crystal; symmetry; case; method; remark; result
AlZnRh2; #123; -; PBEsol; -; "resistivity times mean free path, ρλ (mean over directions) 11.79 10⁻¹⁶ Ω m²; resistivity times mean free path, ρλ (in the basal plane) 11.29 10⁻¹⁶ Ω m²; resistivity times mean free path, ρλ (along c) 12.91 10⁻¹⁶ Ω m²; Poisson's ratio (Hill average) 0.285; longitudinal speed of sound in a polycrystal 6.051 km/s; transverse speed of sound in a polycrystal 3.316 km/s"
InMo3; #123; -; PBEsol; -; "resistivity times mean free path, ρλ (mean over directions) 14.99 10⁻¹⁶ Ω m²; resistivity times mean free path, ρλ (in the basal plane) 13.30 10⁻¹⁶ Ω m²; resistivity times mean free path, ρλ (along c) 20.09 10⁻¹⁶ Ω m²; Poisson's ratio (Hill average) 0.319; longitudinal speed of sound in a polycrystal 5.339 km/s; transverse speed of sound in a polycrystal 2.753 km/s"
ZnAg2Au; #119; -; PBEsol; -; "resistivity times mean free path, ρλ (mean over directions) 8.604 10⁻¹⁶ Ω m²; resistivity times mean free path, ρλ (in the basal plane) 8.967 10⁻¹⁶ Ω m²; resistivity times mean free path, ρλ (along c) 7.961 10⁻¹⁶ Ω m²; Poisson's ratio (Hill average) 0.417"
NbSiAs; #129; biaxially strained by -3% in the (110) plane; r2SCAN; doubtful; resistivity times mean free path, ρλ (mean over directions) 42.23 10⁻¹⁶ Ω m²
Zr2NbAu; P4/mmm; -; PBEsol; -; "resistivity times mean free path, ρλ (mean over directions) 8.676 10⁻¹⁶ Ω m²; resistivity times mean free path, ρλ (in the basal plane) 7.851 10⁻¹⁶ Ω m²; resistivity times mean free path, ρλ (along c) 10.98 10⁻¹⁶ Ω m²; Poisson's ratio (Hill average) 0.367; longitudinal speed of sound in a polycrystal 4.372 km/s; transverse speed of sound in a polycrystal 2.002 km/s"
LaY2In; P4/mmm; -; PBEsol; -; "resistivity times mean free path, ρλ (mean over directions) 14.91 10⁻¹⁶ Ω m²; resistivity times mean free path, ρλ (in the basal plane) 13.81 10⁻¹⁶ Ω m²; resistivity times mean free path, ρλ (along c) 17.74 10⁻¹⁶ Ω m²; Poisson's ratio (Hill average) 0.228; longitudinal speed of sound in a polycrystal 3.579 km/s; transverse speed of sound in a polycrystal 2.125 km/s"
NiRuHf2; #123; -; PBEsol; -; "resistivity times mean free path, ρλ (mean over directions) 9.620 10⁻¹⁶ Ω m²; resistivity times mean free path, ρλ (in the basal plane) 11.31 10⁻¹⁶ Ω m²; resistivity times mean free path, ρλ (along c) 7.406 10⁻¹⁶ Ω m²; Poisson's ratio (Hill average) 0.332; longitudinal speed of sound in a polycrystal 4.564 km/s; transverse speed of sound in a polycrystal 2.290 km/s"
InVHf2; #123; -; PBEsol; -; "resistivity times mean free path, ρλ (mean over directions) 11.54 10⁻¹⁶ Ω m²; resistivity times mean free path, ρλ (in the basal plane) 9.071 10⁻¹⁶ Ω m²; resistivity times mean free path, ρλ (along c) 25.27 10⁻¹⁶ Ω m²; Poisson's ratio (Hill average) 0.323; longitudinal speed of sound in a polycrystal 4.060 km/s; transverse speed of sound in a polycrystal 2.078 km/s"